{"compound": "Ca2Ge7O16", "space_group": "#117", "system": "vanadium atom occupying a Ge lattice site, 4g (0.37, 0.87, 0)", "method": "hybrid DFT (HSE06)", "trap level Et − Ev (1+/0) [eV]": 1.71, "trap depth Ec − Et (1+/0) [eV]": 3.40, "trap level Et − Ev (0/1-) [eV]": 3.50, "trap depth Ec − Et (0/1-) [eV]": 1.61}
{"compound": "AgLaOS", "space_group": "#129", "system": "H interstitial defect", "method": "r2SCAN with HSE06 band edges", "remark": "The perfect crystal gains by a distortion that a defect or a carrier set off in another calculation, so it is probably unstable at 0 K, and these numbers are for the undistorted form", "trap level Et − Ev (1+/1-) [eV]": 1.76, "trap depth Ec − Et (1+/1-) [eV]": 0.61}
{"compound": "TiAl2MgO6", "space_group": "#146", "system": "F atom occupying an O lattice site, 9b position, fractional coordinates 0.06, 0.7, 0.28", "method": "hybrid DFT (HSE06)", "remark": "further charges may be stable", "trap level Et − Ev (1+/0) [eV]": 4.07, "trap depth Ec − Et (1+/0) [eV]": 1.17}
{"compound": "MgZn2As2O8", "space_group": "#14", "system": "Si atom occupying an As lattice site", "method": "r2SCAN with HSE06 band edges", "trap level Et − Ev (0/1-) [eV]": 2.08, "trap depth Ec − Et (0/1-) [eV]": 2.81}
{"compound": "TiMg3SrN4", "space_group": "#88", "system": "Mg-on-Sr antisite", "method": "hybrid DFT (HSE06)", "trap level Et − Ev (1+/0) [eV]": 0.15, "trap depth Ec − Et (1+/0) [eV]": 3.45, "trap level Et − Ev (0/1-) [eV]": 3.34, "trap depth Ec − Et (0/1-) [eV]": 0.26, "trap level Et − Ev (1-/2-) [eV]": 3.54, "trap depth Ec − Et (1-/2-) [eV]": 0.06}
{"compound": "Mg3ZnS4", "space_group": "P-43m", "system": "interstitial Mg", "method": "hybrid DFT (HSE06)", "remark": "further charges may be stable", "trap level Et − Ev (2+/0) [eV]": 3.31, "trap depth Ec − Et (2+/0) [eV]": 0.79}
{"compound": "SrMg2N2", "space_group": "P-3m1", "system": "interstitial Mg", "method": "hybrid DFT (HSE06)", "remark": "further charges may be stable", "trap level Et − Ev (2+/1+) [eV]": 2.86, "trap depth Ec − Et (2+/1+) [eV]": 0.05, "trap level Et − Ev (1+/0) [eV]": 2.90, "trap depth Ec − Et (1+/0) [eV]": 0.01}
{"compound": "CdZn3Se4", "space_group": "P-43m", "system": "interstitial Se", "method": "r2SCAN with HSE06 band edges", "trap level Et − Ev (1+/0) [eV]": 0.46, "trap depth Ec − Et (1+/0) [eV]": 1.64}
{"compound": "TaRuSb", "space_group": "F-43m", "system": "C on Sb's site", "method": "r2SCAN with HSE06 band edges", "trap level Et − Ev (3+/1+) [eV]": 0.33, "trap depth Ec − Et (3+/1+) [eV]": 0.96, "trap level Et − Ev (1+/0) [eV]": 0.46, "trap depth Ec − Et (1+/0) [eV]": 0.83, "trap level Et − Ev (0/1-) [eV]": 0.58, "trap depth Ec − Et (0/1-) [eV]": 0.72}
{"compound": "TiBi12O20", "space_group": "#197", "system": "H interstitial defect", "method": "hybrid DFT (HSE06)", "trap level Et − Ev (1+/1-) [eV]": 2.97, "trap depth Ec − Et (1+/1-) [eV]": 0.56}
{"compound": "In2Cu2TeS3", "space_group": "#5", "system": "Cu vacancy", "method": "hybrid DFT (HSE06)", "trap level Et − Ev (0/1-) [eV]": 0.04, "trap depth Ec − Et (0/1-) [eV]": 1.00}
{"compound": "ordered Ga0.5Al0.5N", "space_group": "#156", "system": "N-on-Ga antisite", "method": "r2SCAN with HSE06 band edges", "trap level Et − Ev (2+/1+) [eV]": 0.72, "trap depth Ec − Et (2+/1+) [eV]": 3.49, "trap level Et − Ev (1+/0) [eV]": 2.10, "trap depth Ec − Et (1+/0) [eV]": 2.11, "trap level Et − Ev (0/1-) [eV]": 2.77, "trap depth Ec − Et (0/1-) [eV]": 1.45}